DFT results

According to r²SCAN, monoclinic Na3PdAs3 [C2/m] has a formation energy of -0.51 eV/atom.

According to r2SCAN+rVV10, tetragonal Ba2MoO4 [I4/mmm] has a formation energy of -2.78 eV/atom.

At the r²SCAN level, NaSr2Ga7 [C222] shows a formation energy of -0.41 eV/atom.

According to r²SCAN, trigonal GeAs4Te7 [P-3m1] has a formation energy of 0.02 eV/atom.

At the r²SCAN level, ZrNiAl-type LaPdSn shows a formation energy of -0.98 eV/atom.

According to r²SCAN, orthorhombic Pr4Ni3Zn [Pmm2] has a formation energy of -0.24 eV/atom.

At the r2SCAN+U level, triclinic Ca5Y3Mn3Ti5O24 [P1] shows a formation energy of -3.29 eV/atom.

At the r2SCAN+U+rVV10 level, ErCrO3 [Pnma] shows a formation energy of -3.30 eV/atom.

At the r2SCAN+U+rVV10 level, VOBr [Pmmn] shows a formation energy of -1.87 eV/atom.

According to HSE06, NaSrHfSbO6 [F-43m] has a formation energy of -2.53 eV/atom.

According to r2SCAN+rVV10, orthorhombic La3RhSn2 [Pnma] has a formation energy of -0.93 eV/atom.

At the r2SCANh level, tetragonal MgGa2SnN4 [I-42m] shows a formation energy of -0.54 eV/atom.

At the r2SCAN+U level, PbMg7(CO3)8 [R-3] (no spin) shows a formation energy of -2.18 eV/atom.

According to r²SCAN, tetragonal SrPd2Zn2 [I4/mmm] has a formation energy of -0.56 eV/atom.

At the r²SCAN level, orthorhombic CeNi [Cmcm] shows a formation energy of -0.26 eV/atom. In the lab, it shows a formation enthalpy of -60.6 kJ/mol (298 K, high temperature calorimetry).

At the r²SCAN level, monoclinic Cs2K4Zn2O5 [C2/m] shows a formation energy of -1.43 eV/atom.

At the r²SCAN level, orthorhombic TiMoB [Cmcm] shows a formation energy of -0.63 eV/atom.

According to r²SCAN, monoclinic Ag2HgGeSe2S2 [Pc] has a formation energy of -0.28 eV/atom.

According to r²SCAN, orthorhombic SrAl2O4 (strontium aluminate) [Cmcm] has a formation energy of -3.09 eV/atom. In the lab, SrAl2O4 (P21) shows a formation enthalpy of -554.98 kcal/mol (298 K).

According to HSEsol, Ag16ScGa8Al7Se32 [I-4] has a formation energy of -0.68 eV/atom.

According to r²SCAN, zircon-type yttrium orthovanadate has a formation energy of -3.30 eV/atom.

At the r²SCAN level, Sr2TeF2 [P-3m1] shows a formation energy of -3.25 eV/atom.

According to r²SCAN, tetragonal V7Ga [I4/mmm] has a formation energy of -0.11 eV/atom.

According to r2SCANh, rhombohedral CaZrN2 [R-3m] has a formation energy of -1.78 eV/atom.